Computed values

At the PBE level, MnMoGa2 (space group P21/m) shows a mean bond length between the Ga site and its 13 nearest neighbours of 2.829 Å.